r2SCAN with HSE06 band edges run on orthorhombic Ga₅P₃Se₃ in Pmm2, No. 25, substitutional magnesium on the gallium site, at (x, y, z) = (0, 0.34, 0.01), Wyckoff 2g (remark: further charges may be stable) finished: (0/−1) acceptor level above the valence band = 0.54 eV, (0/−1) acceptor level below the conduction band = 1.05 eV
DFT-HSE06 run on CdGeN2 in Pna21, interstitial N (remark: further charges may be stable) finished: (+3/+2) triple donor level above the valence band = 0.50 eV, (+3/+2) triple donor level below the conduction band = 1.77 eV, (+2/+1) double donor level above the valence band = 0.98 eV, (+2/+1) double donor level below the conduction band = 1.29 eV, (+1/0) donor level above the valence band = 1.77 eV, (+1/0) donor level below the conduction band = 0.49 eV
DD-RSH-CAM run on rhombohedral Sr₂CuO₂Br in R3̄m, No. 166, missing copper atom finished: (+1/0) donor level above the valence band = 0.77 eV, (+1/0) donor level below the conduction band = 4.74 eV, (0/−1) acceptor level above the valence band = 2.33 eV, (0/−1) acceptor level below the conduction band = 3.19 eV
DFT-HSE06 run on hexagonal LiMg₄Os₂H₁₃ in P6₃/mmc, No. 194, osmium-on-magnesium antisite, Wyckoff position 4e at (0, 0, 0.15) (remark: further charges may be stable) finished: (+1/0) donor level above the valence band = 2.02 eV, (+1/0) donor level below the conduction band = 2.57 eV, (0/−2) transition level above the valence band = 2.76 eV, (0/−2) transition level below the conduction band = 1.83 eV, (−2/−4) transition level above the valence band = 3.75 eV, (−2/−4) transition level below the conduction band = 0.84 eV